DFT results

Calculations on tetragonal Ba2 Li1 N3 Zr1 (P4/nmm) (NSP calculation) with DFT-r2SCAN yield a formation energy from the elements of -1.0 eV atom⁻¹.

Calculations on orthorhombic Cl5 Mn1 Rb2 (Cmcm) with r²SCAN+U yield a formation energy from the elements of -1.8 eV atom⁻¹.

With DFT-r2SCAN, we obtain for monoclinic Cu1 La2 O6 Ti1 (P2_1/c) a formation energy from the elements of -3.1 eV atom⁻¹.

With r²SCAN+rVV10, we obtain for cubic Cd1 Te1 (Pm-3n) a formation energy from the elements of -0.4 eV atom⁻¹. Measurements on Cd1 Te1 (F-43m) find a formation enthalpy of -92 kJ/mol, or -0.477 eV/atom (298 K).

With DFT-HSE06, we obtain for tetragonal Ge1 O4 Th1 (I4_1/a) a formation energy from the elements of -2.9 eV atom⁻¹.

Calculations on orthorhombic Co1 Fe2 Sn3 (Cmmm) with DFT-PBE yield a formation energy from the elements of 0.0 eV atom⁻¹.

Calculations on tetragonal Co3 Fe1 Mn6 (P4/nmm) with DFT-r2SCAN yield a formation energy from the elements of -0.2 eV atom⁻¹.

Calculations on BaSF (C2/m) with DFT-PBE yield a formation energy from the elements of -2.7 eV atom⁻¹.

Calculations on orthorhombic Ag1 Ba1 Ho1 Te3 (Cmcm) with DFT-PBE yield a formation energy from the elements of -1.3 eV atom⁻¹.

Calculations on hexagonal Cs4 S1 (P6_3/mmc) with DFT-PBE yield a formation energy from the elements of -0.6 eV atom⁻¹.

With DFT-PBE, we obtain for hexagonal N9 Ta7 (P-6) a formation energy from the elements of -1.1 eV atom⁻¹.

With DFT-r2SCAN, we obtain for orthorhombic Cs1 Fe2 Sb2 (Cmcm) a formation energy from the elements of -0.2 eV atom⁻¹.

With DFT-r2SCAN, we obtain for hexagonal Al2 Ga1 Mg3 Yb3 (P-62m) a formation energy from the elements of -0.3 eV atom⁻¹.

With r²SCAN+rVV10, we obtain for cubic As1 Ba3 I3 (I4_132) a formation energy from the elements of -1.9 eV atom⁻¹.

With DFT-r2SCAN, we obtain for RbDy2CuSe4 (Cmcm) a formation energy from the elements of -1.8 eV atom⁻¹.

With DFT-r2SCAN, we obtain for cubic Cu4 Hg1 Y1 (F-43m) a formation energy from the elements of -0.2 eV atom⁻¹.

With r²SCAN+U, we obtain for rhombohedral Cd1 Mn3 O4 (R-3m) a formation energy from the elements of -1.8 eV atom⁻¹.

With r²SCAN+U+rVV10, we obtain for monoclinic Co1 H6 Mo1 O6 (P2_1) a formation energy from the elements of -1.3 eV atom⁻¹.

With r²SCAN+D4, we obtain for PCl7 (P-421m) a formation energy from the elements of -0.7 eV atom⁻¹.

Calculations on rhombohedral Br6 La1 Rb3 (R-3c) with DFT-PBE yield a formation energy from the elements of -1.9 eV atom⁻¹.

With r²SCAN+rVV10, we obtain for LuAuTe2 (P3m1) a formation energy from the elements of -0.9 eV atom⁻¹.

Calculations on FeCoAs (P-62m) with DFT-r2SCAN yield a formation energy from the elements of 0.0 eV atom⁻¹.

With DFT-PBE, we obtain for orthorhombic As2 K2 Pt1 (Cmcm) (NSP calculation) a formation energy from the elements of -0.5 eV atom⁻¹.

Calculations on tetragonal Ag1 Gd1 Li8 (P4mm) with DFT-r2SCAN yield a formation energy from the elements of 0.0 eV atom⁻¹.

Calculations on hexagonal Al1 Hf1 Pd1 (P-62m) with DFT-r2SCAN yield a formation energy from the elements of -0.8 eV atom⁻¹.

Calculations on BiCdO2Cl (P21/m) with DFT-PBE yield a formation energy from the elements of -1.2 eV atom⁻¹.

With r²SCAN+rVV10, we obtain for tetragonal Br1 O1 Tl1 (P4/nmm) a formation energy from the elements of -0.6 eV atom⁻¹.

Calculations on monoclinic Ba1 O4 Rb1 Ta1 (P2_1/m) with DFT-HSE06 yield a formation energy from the elements of -2.7 eV atom⁻¹.

With DFT-r2SCAN, we obtain for hexagonal Bi1 Zr1 (P6_3/mmc) a formation energy from the elements of -0.4 eV atom⁻¹.

With DFT-PBE, we obtain for B2 CaPd a formation energy from the elements of -0.7 eV atom⁻¹.

With DFT-r2SCAN, we obtain for orthorhombic LuCmO3 (Cmcm) a formation energy from the elements of -3.6 eV atom⁻¹.

Calculations on KLi2TlCl4 (I422) with r²SCAN+rVV10 yield a formation energy from the elements of -1.9 eV atom⁻¹.